| Formula | Symmetry | Case | Functional | Remark | E$_f$ [eV] |
|---|---|---|---|---|---|
| MoO3 | P1 | neutral Mo vacancy (site 3 of 4), 32-atom cell, Mo-rich | SCAN+rVV10 | doubtful: it includes the strain energy of another functional's geometry | 12.49 |
| CsCrTe2 | R-3m | neutral Te-on-Cr antisite, 28-atom cell, from the pure elements | DFT-PBEsol | - | 1.29 |
| triclinic K$_2$B$_2$Se$_7$ | P$\bar{1}$ | V$_\text{B}$ (q = 0) defect, 44-atom supercell, referenced to the pure elements | DFT-r2SCAN | - | 2.09 |
| Ga5AlNP5 | Pm | neutral N-on-P antisite (site 2 of 5), 24-atom cell, from the pure elements | DFT-r2SCAN | - | 0.59 |
| Ba2LaNbO6 | P21/c | neutral Nb-on-La antisite, 40-atom cell, from the pure elements | SevenNet-l3i5 (machine-learned potential) | doubtful | 2.64 |
| rhombohedral CsNa$_2$Bi | R$\bar{3}$m | Ar$_\text{i}$ (q = 0) defect, 32-atom supercell, referenced to the pure elements | r2SCAN+D4 | - | 0.52 |
| tetragonal Mg$_4$IrCu | P4/mmm | C$_\text{i}$ (q = 0) defect, 24-atom supercell, referenced to the pure elements | DFT-PBEsol | - | 1.65 |
| monoclinic Ba$_3$Au$_2$Ge$_4$ | C2/m | He$_\text{i}$ (q = 0) defect, 27-atom supercell, referenced to the pure elements | GAM | doubtful: it includes the strain energy of another functional's geometry | 0.79 |